Calculated properties

GGA-PBEsol gives a neutral vacancy on the Cd sublattice in greenockite (CdS) (36 atoms/cell) (remark: doubtful) a net spin moment of the cell of 0.486 μB and a largest spin moment on one atom of 0.070 μB.
GGA-PBEsol predicts that a 2D sheet of tetragonal CdTeMoO6 (P-421m, no. 113) (2-layer stack) has an ionization potential of 7.9 eV.
PET-OMat-S (machine-learned potential) gives Ga6PN5 (P31m) a longitudinal speed of sound in a polycrystal of 6.935 km/s, a transverse speed of sound in a polycrystal of 4.093 km/s and an elastic Debye temperature of 573.6 K.
WC predicts that a slab model of the (0001) surface of SiO2 (~9 Å thick, outermost O replaced by Se) has a computed smallest direct gap of 2.356 eV.
GGA-PBEsol predicts that a (110) slab of tetragonal YPtZn intermetallic (I4mm, no. 107) (5.0 Å thick film) has a work function of 3.3 eV.
PBE+D3(BJ)-ATM predicts that orthorhombic In2Al2P3As (Cmm2, no. 35) has a shear modulus (Hill average) of 36.45 GPa, a Young's modulus (Hill average) of 93.72 GPa, a Poisson's ratio (Hill average) of 0.285, a Vickers hardness (empirical estimate) of 5.504 GPa, a longitudinal speed of sound in a polycrystal of 5.508 km/s and a transverse speed of sound in a polycrystal of 3.018 km/s.
HSE06@PBE gives a sheet of Sn2Ge2SSe3 (Pm) (1 layer) (remark: doubtful) an electron affinity of 3.8 eV.
r²SCAN gives monoclinic titanium vanadium oxide TiV3O8 (Cm, no. 8) (remark: doubtful: it includes the strain energy of another functional's geometry) an energy of mixing from VO2 and TiO2 in the C2/m structure of 17.82 meV/atom.